DFT results

Within PET-MAD-S 1.6 (machine-learned potential), double perovskite cesium sodium yttrium chloride (lattice parameters set to Cs2NaLaCl6 values) is found to have a Voigt–Reuss–Hill shear modulus of 9.68 GPa, a polycrystalline Young's modulus (Hill) of 23.71 GPa, a C11 of 30.39 GPa, a C12 of 6.37 GPa, a C44 of 8.37 GPa and a Poisson's ratio (Voigt–Reuss–Hill average) of 0.225. Within PET-MAD-S 1.6 (machine-learned potential), In4ScAl3N8 (Cm, #8) is found to have a Voigt–Reuss–Hill shear modulus of 72.81 GPa, a polycrystalline Young's modulus (Hill) of 190.1 GPa, a Poisson's ratio (Voigt–Reuss–Hill average) of 0.306, a polycrystalline P-wave velocity of 6.916 km/s, a S-wave velocity of the polycrystalline material of 3.659 km/s and a Debye characteristic temperature from elastic data of 513.9 K. BP (P63/mmc) was studied in r²SCAN+rVV10, where its Voigt–Reuss–Hill shear modulus equals 49.65 GPa, its polycrystalline Young's modulus (Hill) equals 121.5 GPa, its C11 equals 420.6 GPa, its C12 equals 112.6 GPa, its C13 equals -0.86 GPa and its C33 equals 27.99 GPa. Experiment gives BP (F-43m) a shear modulus of 136 GPa and a Young's modulus of 324 GPa. diamond cubic silicon (Fd-3m, #227) was studied in GFN1-xTB (tight binding), where its Voigt–Reuss–Hill shear modulus equals 46.99 GPa, its polycrystalline Young's modulus (Hill) equals 118.8 GPa and its energy per atom referenced to the R-3 structure equals -177.8 meV atom⁻¹. As measured, it has a shear modulus of 66.2 GPa and a Young's modulus of 162 GPa. Within PBE, In2AlN3 (I-4m2, #119) is found to have a Voigt–Reuss–Hill shear modulus of 67.79 GPa, a polycrystalline Young's modulus (Hill) of 175.6 GPa, a C11 of 257.4 GPa, a C12 of 54.26 GPa and a C13 of 117.5 GPa. PbS (Pnma) (on the lattice of SnS) was studied in rVV10 (remark: doubtful), where its Voigt–Reuss–Hill shear modulus equals 32.53 GPa, its polycrystalline Young's modulus (Hill) equals 84.18 GPa and its Poisson's ratio (Voigt–Reuss–Hill average) equals 0.294. Measurements on unstrained PbS (Fm-3m) find a Poisson's ratio of 0.28 (300 K, ultrasonic pulse-echo). Measurements on unstrained PbS (galena, Fm-3m) find a shear modulus of 32.6 GPa (293 K). Measurements on unstrained PbS (rock salt, Fm-3m) find a Young's modulus of 70.2 GPa (ultrasonic sound velocity). Sc2InGaAl2N6 (P1, #1) was studied in PET-OMat-S (machine-learned potential), where its Voigt–Reuss–Hill shear modulus equals 101.3 GPa, its polycrystalline Young's modulus (Hill) equals 257.0 GPa, its highest Gamma-point phonon wavenumber of the calculated cell equals 672.7 cm-1 and its total energy with respect to the C2 configuration with 71% unlike-atom pairs equals -3.159 meV atom⁻¹. Within PBE+D3(BJ), ZrSSe (P3m1, #156) is found to have a Voigt–Reuss–Hill shear modulus of 26.73 GPa, a polycrystalline Young's modulus (Hill) of 64.94 GPa, a C11 of 123.6 GPa, a C12 of 25.17 GPa and a C13 of 9.43 GPa. Within GFN1-xTB (tight binding), AlGaP2 (P3m1, #156) is found to have a Voigt–Reuss–Hill shear modulus of 37.55 GPa, a polycrystalline Young's modulus (Hill) of 95.24 GPa, a C11 of 123.3 GPa, a C12 of 47.00 GPa, a C13 of 32.56 GPa and a C33 of 145.2 GPa. Within PBE, Mg2SSe (P-4m2, #115) is found to have a Voigt–Reuss–Hill shear modulus of 17.82 GPa, a polycrystalline Young's modulus (Hill) of 47.81 GPa, a C11 of 80.36 GPa, a C12 of 27.31 GPa and a C13 of 43.64 GPa. WP (tungsten phosphide) (I41md, #109) was studied in PET-OMAD-S (machine-learned potential) (remark: doubtful: differences from other cells or methods may come from unequal k-meshes, smearings or other settings), where its Voigt–Reuss–Hill shear modulus equals 97.81 GPa, its polycrystalline Young's modulus (Hill) equals 259.2 GPa, its C11 equals 367.3 GPa, its C12 equals 222.8 GPa, its C13 equals 187.6 GPa and its C33 equals 310.9 GPa. Within SevenNet-0 (machine-learned potential), HfZrRe2Si2 (P-62m, #189) is found to have a Voigt–Reuss–Hill shear modulus of 51.16 GPa, a polycrystalline Young's modulus (Hill) of 141.3 GPa and a configurational energy (Amm2 ordering taken as zero) of 0.145 meV atom⁻¹. L12 Pd3Sn (Pm-3m, #221) was studied in PET-OMAD-S (machine-learned potential), where its Voigt–Reuss–Hill shear modulus equals 63.54 GPa, its polycrystalline Young's modulus (Hill) equals 169.4 GPa, its C11 equals 235.3 GPa, its C12 equals 136.1 GPa, its C44 equals 75.02 GPa and its Poisson's ratio (Voigt–Reuss–Hill average) equals 0.333. BaZrGa6 (P4/mmm, #123) was studied in PET-OMat-S (machine-learned potential), where its Voigt–Reuss–Hill shear modulus equals 29.71 GPa, its polycrystalline Young's modulus (Hill) equals 75.54 GPa, its C11 equals 88.82 GPa, its C12 equals 46.91 GPa, its C13 equals 35.45 GPa and its C33 equals 84.11 GPa. CsSnI3 (Pm-3m) (on the lattice of CsSnBr3) was studied in PBEsol, where its Voigt–Reuss–Hill shear modulus equals 12.75 GPa, its polycrystalline Young's modulus (Hill) equals 34.56 GPa, its C11 equals 89.18 GPa, its C12 equals 15.19 GPa, its C44 equals 5.03 GPa and its Poisson's ratio (Voigt–Reuss–Hill average) equals 0.355. Within MACE-MPA-0 (machine-learned potential), cristobalite-type boron phosphate is found to have a Voigt–Reuss–Hill shear modulus of 60.90 GPa, a polycrystalline Young's modulus (Hill) of 134.2 GPa, a C11 of 154.6 GPa, a C12 of -45.27 GPa, a C13 of 41.24 GPa and a C33 of 148.2 GPa. Within PET-OMat-S (machine-learned potential), FeGeSi (Ima2, #46) is found to have a Voigt–Reuss–Hill shear modulus of 79.85 GPa and a polycrystalline Young's modulus (Hill) of 201.7 GPa. Within WC, SrCaPBr (P4/mmm, #123) is found to have a Voigt–Reuss–Hill shear modulus of 28.40 GPa, a polycrystalline Young's modulus (Hill) of 69.76 GPa, a C11 of 69.13 GPa, a C12 of 32.70 GPa, a C13 of 10.64 GPa and a C33 of 147.7 GPa. Ir3Ni5Ge2Si6 (Pm) was studied in PET-OMat-S (machine-learned potential), where its Voigt–Reuss–Hill shear modulus equals 68.48 GPa and its polycrystalline Young's modulus (Hill) equals 180.8 GPa. LaBiIn2O6 (P-3m1, #164) was studied in MACE-MPA-0 (machine-learned potential), where its Voigt–Reuss–Hill shear modulus equals 45.28 GPa, its polycrystalline Young's modulus (Hill) equals 121.3 GPa, its C11 equals 182.6 GPa, its C12 equals 100.3 GPa, its C13 equals 102.0 GPa and its C33 equals 164.8 GPa. HfWN2 (P-6m2, #187) was studied in SevenNet-0 (machine-learned potential), where its Voigt–Reuss–Hill shear modulus equals 73.22 GPa, its polycrystalline Young's modulus (Hill) equals 202.4 GPa, its C11 equals 411.4 GPa, its C12 equals 263.1 GPa, its C13 equals 192.8 GPa and its C33 equals 453.6 GPa. Within SevenNet-l3i5 (machine-learned potential), LaLuAl2O6 (P4/mmm, #123) is found to have a Voigt–Reuss–Hill shear modulus of 111.5 GPa, a polycrystalline Young's modulus (Hill) of 282.1 GPa, a C11 of 316.1 GPa, a C12 of 151.9 GPa, a C13 of 134.7 GPa and a C33 of 322.6 GPa. hcp cobalt was studied in CHGNet 0.3.0 (machine-learned potential), where its Voigt–Reuss–Hill shear modulus equals 33.67 GPa, its polycrystalline Young's modulus (Hill) equals 90.91 GPa, its C11 equals 181.2 GPa, its C12 equals 92.39 GPa, its C13 equals 48.81 GPa and its C33 equals 173.1 GPa. Experiment gives it a shear modulus of 75.8 GPa (hcp), a Young's modulus of 206.84 GPa, a C11 of 307 GPa (hcp), a C12 of 165 GPa (hcp, single crystal, 298 K, adiabatic), a C13 of 103 GPa (single crystal, 298 K) and a C33 of 358.1 GPa (hcp). Within PET-OMAD-S (machine-learned potential), Mo2Si3Ge (Amm2, #38) is found to have a Voigt–Reuss–Hill shear modulus of 150.1 GPa, a polycrystalline Young's modulus (Hill) of 358.1 GPa, a Poisson's ratio (Voigt–Reuss–Hill average) of 0.193, a polycrystalline P-wave velocity of 7.468 km/s, a S-wave velocity of the polycrystalline material of 4.608 km/s and a Debye characteristic temperature from elastic data of 633.2 K. Within PET-OMat-S (machine-learned potential), Ti4C3N (Pm-3m, #221) is found to have a Voigt–Reuss–Hill shear modulus of 177.5 GPa, a polycrystalline Young's modulus (Hill) of 430.8 GPa, a C11 of 508.8 GPa, a C12 of 121.9 GPa and a C44 of 167.6 GPa. Within SevenNet-l3i5 (machine-learned potential), LaScIn6 (P4/mmm, #123) is found to have a Voigt–Reuss–Hill shear modulus of 13.35 GPa, a polycrystalline Young's modulus (Hill) of 36.92 GPa, a C11 of 66.12 GPa, a C12 of 46.31 GPa, a C13 of 44.55 GPa and a C33 of 68.05 GPa. Within PET-MAD-S 1.6 (machine-learned potential), Li4Au3Cu3Ge2 (Cm, #8) is found to have a Voigt–Reuss–Hill shear modulus of 30.62 GPa and a polycrystalline Young's modulus (Hill) of 81.19 GPa. HfGe2SiO8 (P2, #3) was studied in PBE, where its Voigt–Reuss–Hill shear modulus equals 85.36 GPa, its polycrystalline Young's modulus (Hill) equals 226.5 GPa, its Poisson's ratio (Voigt–Reuss–Hill average) equals 0.327, its polycrystalline P-wave velocity equals 6.981 km/s and its S-wave velocity of the polycrystalline material equals 3.542 km/s. Within PBEsol, Cd3SeTe2 (Imm2, #44) is found to have a Voigt–Reuss–Hill shear modulus of 14.60 GPa, a polycrystalline Young's modulus (Hill) of 39.50 GPa, a Poisson's ratio (Voigt–Reuss–Hill average) of 0.353, a polycrystalline P-wave velocity of 3.332 km/s and a S-wave velocity of the polycrystalline material of 1.588 km/s. Within SevenNet-0 (machine-learned potential), Nb2VW3 (Cmmm, #65) is found to have a Voigt–Reuss–Hill shear modulus of 40.61 GPa and a polycrystalline Young's modulus (Hill) of 115.5 GPa. ScInN2 (P4/mmm) was studied in PBE, where its Voigt–Reuss–Hill shear modulus equals 110.7 GPa, its polycrystalline Young's modulus (Hill) equals 275.0 GPa, its C11 equals 353.9 GPa, its C12 equals 65.98 GPa and its C13 equals 120.5 GPa. Within SevenNet-l3i5 (machine-learned potential), simple cubic bismuth is found to have a Voigt–Reuss–Hill shear modulus of 11.98 GPa, a polycrystalline Young's modulus (Hill) of 33.32 GPa, a C11 of 93.39 GPa, a C12 of 29.05 GPa, a C44 of 5.28 GPa and a Poisson's ratio (Voigt–Reuss–Hill average) of 0.390. As measured, Bi (R-3m) has a Poisson's ratio of 0.33 (isotropic). As measured, Bi (rhombohedral, R-3m) has a shear modulus of 12.5 GPa and a Young's modulus of 32 GPa.